First-principles data

compound & case & method & remark & result \\
\hline
reaction Rh(CH2CHCHCH2)(Cp)* → Rh(CH2CHCHCH2)* + (Cp)* on Rh(100) & - & RPBE//rev-vdW-DF2 & it probably has a faster way to split & transition-state energy relative to the gas-phase reactant -0.79 eV \\
SiH$_{3}$N(CH$_{3}$)$_{2}$* → N(CH$_{3}$)$_{2}$* + SiH$_{3}$* on CH$_{2}$CHCH$_{2}$-precovered (1.7 nm⁻²) Ni/Si-terminated NiSi(111) & 1.16 nm² cell & optB88-vdW//rev-vdW-DF2 & the same calculation in rev-vdW-DF2 missed its lab check on clean surfaces' barriers & transition-state energy relative to the gas-phase reactant -0.71 eV \\
decomposition of adsorbed AlCl3 to adsorbed AlCl2 and adsorbed Cl on aluminum-terminated θ-CuAl2(001) with 6.8 preadsorbed iodine atoms per square nanometer & cell cross-section 1.46 nm^2 & r²SCAN+rVV10//rev-vdW-DF2 & the same calculation in rev-vdW-DF2 missed its lab check on clean surfaces' barriers; the saddle has no imaginary mode on a rigid slab; the surface itself rearranges; the layer rearranges into a higher form than its reference, and a lower one may exist; any barrier to entering the layer is left out & transition-state energy relative to the gas-phase reactant 0.34 eV \\
the reaction WO2Cl2* → WO2Cl* + Cl* on Si-terminated tetragonal WSi2(112) precovered with 12.9 O per nm² & 1.24 nm² cell & optB88-vdW//rev-vdW-DF2 & the same calculation in rev-vdW-DF2 missed its lab check on clean surfaces' barriers; the surface itself rearranges; may include a further rebuilding of the surface; any barrier to entering the layer is left out & transition-state energy relative to the gas-phase reactant -0.28 eV \\
the reaction MoF5* → MoF4* + F* on Si-terminated tetragonal MoSi2(112) precovered with 6.5 CH3 per nm² & 1.24 nm² cell & optB88-vdW//rev-vdW-DF2 & the same calculation in rev-vdW-DF2 missed its lab check on clean surfaces' barriers; the layer has a lower arrangement that the search missed; the saddle has no imaginary mode on a rigid slab; the surface itself rearranges; the layer rearranges into a higher form than its reference, and a lower one may exist; may include a further rebuilding of the surface & transition-state energy relative to the gas-phase reactant -0.82 eV; change in transition-state energy from the clean surface, with both energies relative to the gas 1.90 eV \\
the reaction C2H2* → 2 CH* on Al/Co-terminated CoAl(110) precovered with 4.4 AlCl per nm² & 0.91 nm² cell & RPBE//rev-vdW-DF2 & the barrier may be too high, as the path starts above the reactants' lowest state; any barrier to entering the layer is left out & transition-state energy relative to the gas-phase reactant -0.44 eV \\
the reaction CH3CH2I* → C2H5* + I* on Mo(110) precovered with 5.3 Br per nm² & 1.12 nm² cell & r²SCAN+rVV10//rev-vdW-DF2 & the same calculation in rev-vdW-DF2 missed its lab check on clean surfaces' barriers; the layer rearranges into a higher form than its reference, and a lower one may exist; any barrier to entering the layer is left out & transition-state energy relative to the gas-phase reactant -0.48 eV \\
HCHO* → CH$_{2}$* + O* on Ir(111) already carrying 2.9 × 10¹⁴ CH$_{2}$CHCH$_{2}$/cm² & 1.03 nm² cell & RPBE//rev-vdW-DF2 & any barrier to entering the layer is left out & transition-state energy relative to the gas-phase reactant 1.17 eV \\
SiCl$_{3}$OCH$_{3}$* → SiCl$_{2}$OCH$_{3}$* + Cl* step on ZrSi$_{2}$(021) with Si termination and axes c < a < b & - & optB88-vdW//rev-vdW-DF2 & the same calculation in rev-vdW-DF2 missed its lab check; the saddle is mainly another motion than the bond's breaking & transition-state energy relative to the gas-phase reactant -0.33 eV \\
step Al(N(CH$_{3}$)$_{2}$)3* ⟶ Al(N(CH$_{3}$)$_{2}$)2* + N(CH$_{3}$)$_{2}$* over Al-terminated RuAl(100) bearing 16.1 × 10¹⁴ O atoms cm⁻² & 1.61 nm² cell & RPBE//rev-vdW-DF2 & the surface itself rearranges; counts from the reactant's rearranged layer; the top may be too high, as its layer is in a higher form than the reactant's; may include a further rebuilding of the surface; any barrier to entering the layer is left out; only an estimate, as no saddle converged & transition-state energy relative to the gas-phase reactant -0.03 eV \\
the reaction TaI5* → TaI4* + I* on Al-terminated Al3Ta(110) precovered with 17.2 H per nm² & 1.4 nm² cell & optB88-vdW//rev-vdW-DF2 & the same calculation in rev-vdW-DF2 missed its lab check on clean surfaces' barriers; the surface itself rearranges; the search may have missed a lower arrangement of the layer; may include a further rebuilding of the surface; any barrier to entering the layer is left out & transition-state energy relative to the gas-phase reactant -1.99 eV \\
the reaction SiH3CH3* → CH3* + SiH3* on Si-terminated C54-TiSi2(111) precovered with 4.4 CH3CH(CH3)O per nm² & 1.36 nm² cell & optB88-vdW//rev-vdW-DF2 & the same calculation in rev-vdW-DF2 missed its lab check on clean surfaces' barriers; the layer has a lower arrangement that the search missed; the surface itself rearranges; counts from the reactant's rearranged layer; the top may be too high, as its layer is in a higher form than the reactant's; the search may have missed a lower arrangement of the layer & transition-state energy relative to the gas-phase reactant 1.75 eV \\
the reaction Si(CH3)3(OC(CH3)(CHC(CH3)(O)))* → Si(CH3)2(OC(CH3)(CHC(CH3)(O)))* + CH3* on Ni(111) & - & RPBE//rev-vdW-DF2 & - & transition-state energy relative to the gas-phase reactant 2.17 eV \\
HCl* → Cl* + H* step on Si-terminated IrSi(011) (axis convention b < a < c) carrying a preadsorbed fluorine density of 12.7 per nm² & 1.57 nm² cell & RPBE//rev-vdW-DF2 & the layer has a lower arrangement that the search missed; the surface itself rearranges; counts from the reactant's rearranged layer; the search may have missed a lower arrangement of the layer; may include a further rebuilding of the surface; the layer is metastable; any barrier to entering the layer is left out; only an estimate, as no saddle converged & transition-state energy relative to the gas-phase reactant 0.68 eV \\
the reaction SiCl4* → SiCl3* + Cl* on Si-terminated TaSi2(10-12) precovered with 6.5 CH3O per nm² & 1.53 nm² cell & RPBE//rev-vdW-DF2 & the barrier may be too high, as the path starts above the reactants' lowest state; the surface itself rearranges; the layer rearranges into a higher form than its reference, and a lower one may exist; the barrier may be too low, as DFT didn't follow the whole path & transition-state energy relative to the gas-phase reactant 2.21 eV \\
reaction Co(Me-amd)2* → Co(CH3NC(CH2)NCH3)(Me-amd)* + H* on Si-terminated CoSi2(111) precovered with 5.4 CH3 per nm² & 1.49 nm² cell, Me-amd: N,N'-dimethylacetamidinate & rev-vdW-DF2 & this method missed its lab check on clean surfaces' barriers; the surface itself rearranges & transition-state energy relative to the gas-phase reactant -1.48 eV; change in transition-state energy from the clean surface, with both energies relative to the gas 1.94 eV \\
reaction SiH3CH3* → CH3* + SiH3* on Si-terminated NbSi2(10-12) precovered with 7.8 CH3 per nm² & 1.53 nm² cell & r²SCAN+rVV10//rev-vdW-DF2 & the same calculation in rev-vdW-DF2 missed its lab check on clean surfaces' barriers; the barrier may be far too high, as the path may not begin at the reactant's lowest pose; the surface itself rearranges; the layer rearranges into a higher form than its reference, and a lower one may exist; may include a further rebuilding of the surface; only an estimate, as no saddle converged & transition-state energy relative to the gas-phase reactant 1.19 eV \\
reaction Ru(Me-amd)2(CO)2* → Ru(Me-amd)2(CO)* + CO* on Ru(10-15) precovered with 5.9 CO per nm² & 1.69 nm² cell, Me-amd: N,N'-dimethylacetamidinate & RPBE//rev-vdW-DF2 & the saddle has no imaginary mode on a rigid slab; any barrier to entering the layer is left out & transition-state energy relative to the gas-phase reactant 1.02 eV \\
reaction Ti(N(CH3)2)2Cl2* → Ti(N(CH3)2)2Cl* + Cl* on Al-terminated Al3Ti(110) precovered with 17.1 H per nm² & 1.4 nm² cell & RPBE//rev-vdW-DF2 & the barrier may be far too high, as the path may not begin at the reactant's lowest pose; the layer rearranges into a higher form than its reference, and a lower one may exist; the search may have missed a lower arrangement of the layer; any barrier to entering the layer is left out; the top lies below the separated reactants or products & transition-state energy relative to the gas-phase reactant 0.42 eV \\
reaction Co(tmeda)Cl2* → Co(tmeda)Cl* + Cl* on Co/Si-terminated CoSi(100) precovered with 3.8 I per nm² & 1.56 nm² cell, tmeda: tetramethylethylenediamine & optB88-vdW//rev-vdW-DF2 & the same calculation in rev-vdW-DF2 missed its lab check on clean surfaces' barriers; the search may have missed a lower arrangement of the layer; any barrier to entering the layer is left out & transition-state energy relative to the gas-phase reactant -2.28 eV \\
reaction Ni(EtCp)2* → Ni(EtCp)* + (EtCp)* on Al/Ni-terminated NiAl(110) precovered with 1.8 CH3CH(CH2)CH3 per nm² & 1.64 nm² cell & RPBE//rev-vdW-DF2 & DFT didn't follow the whole path & transition-state energy relative to the gas-phase reactant 1.64 eV \\
Ni(CH$_{2}$CHCH$_{2}$)$_{2}$(ads) → Ni(CH$_{2}$CHCH$_{2}$)(CH$_{2}$CHCH)(ads) + H(ads) on NiSi$_{2}$(111) (Si termination, Ni precoverage 15.6 nm⁻²) & 1.15 nm² cell & r²SCAN+rVV10//rev-vdW-DF2 & the same calculation in rev-vdW-DF2 missed its lab check on clean surfaces' barriers; the barrier may be too low, as DFT didn't follow the whole path & transition-state energy relative to the gas-phase reactant -2.31 eV \\
the reaction Al(C2H5)3* → Al(C2H5)2* + C2H5* on Al/Rh-terminated RhAl(110) precovered with 9.9 F per nm² & 1.01 nm² cell & RPBE//rev-vdW-DF2 & the layer has a lower arrangement that the search missed; the surface itself rearranges; counts from the reactant's rearranged layer; the top may be too high, as its layer is in a higher form than the reactant's; the search may have missed a lower arrangement of the layer; may include a further rebuilding of the surface; any barrier to entering the layer is left out & transition-state energy relative to the gas-phase reactant -0.29 eV \\
the reaction AlH2(acac)* → AlH(acac)* + H* on Al-terminated Ni2Al3(10-11) & acac: acetylacetonate & optB88-vdW//rev-vdW-DF2 & the same calculation in rev-vdW-DF2 missed its lab check & transition-state energy relative to the gas-phase reactant -2.69 eV \\